DFT results

Crystal; Space group; System; Method; Remark; Result; measured
ScPrOS2; P4/nmm; -; r2SCAN meta-GGA; doubtful: the cell isn't fully relaxed; volume 19.4 Å³/atom; -
SnSi6C2Ge5; R3m; at 6 GPa; r2SCAN meta-GGA; -; volume 17.9 Å³/atom; -
Al5Cu2NiIr2; Cm; +3% (010) biaxial strain, out-of-plane dimension fixed; HSE06 hybrid DFT; -; density of states within about 0.2 eV of the Fermi level 0.283 states/eV per atom; -
PtGe (platinum monogermanide); P6_3/mmc; keeping the NiGe lattice; TASK; doubtful; mean Fermi velocity 12.65 10⁵ m/s; -
Al4Ga3InN8; P3m1; at 6 GPa; GLLB-SC; -; hole mass (harmonic mean over directions) 0.896 m_e; -
NbTiVS6; R3; -; optB88-vdW; -; computed band gap 0.00 eV; -
HgCoF2; R-3m; parallel spins; AM05; -; largest spin moment on one atom 2.471 μB; -
AgSr2O2I; R-3m; keeping the Sr2AgO2Br lattice; DFT (PBEsol); -; "hole mass (harmonic mean over directions) 0.646 m_e; median energy of the optical transitions 6.674 eV"; -
CuOF; C2/m; -; PBEsol+SOC; doubtful: the run may have ended in a false, metastable or unconverged electronic or spin state; "density of states within about 0.2 eV of the Fermi level 0.898 states/eV per atom; largest spin moment on one atom 0.000 μB"; -
Zn2HgCdS4; I-42m; -; HLE17; -; mean electron effective mass 0.20 m_e; -
GaMn6Ge; P4/mmm; -2% isotropic strain within the (100) plane; DFT (PBEsol); -; "density of states within about 0.2 eV of the Fermi level 0.933 states/eV per atom; spin polarisation near the Fermi level -11.57 %; largest spin moment on one atom 2.768 μB; energy relative to the unstrained cell 5.165 meV/atom; mean in-plane stress, positive in tension -3.499 GPa"; -
N-diniobium pentoxide; -; -2.4% isotropic strain within the (001) plane; r2SCAN meta-GGA; doubtful: the cell isn't fully relaxed; mean electron effective mass 0.80 m_e; Nb2O5 (α): electron mass 4 m_e (oxygen-deficient, n-type, Seebeck effect)
CaCuBi; Pnma; -; HSE06 hybrid DFT; doubtful: it includes the strain energy of another functional's geometry; energy relative to the P63/mmc structure 15.60 meV/atom; -
In6N3PAs2; P3m1; -; DFT-LDA; doubtful: it includes the strain energy of another functional's geometry; formation energy -0.07 eV/atom; -
InAu2PdCo; P3m1; +2% uniaxial deformation along [0001], cell otherwise fixed; HISS; -; computed band gap 0.00 eV; -
Be2STe; I-42d; -; DFT (PBEsol); -; elastic Debye temperature 446.0 K; -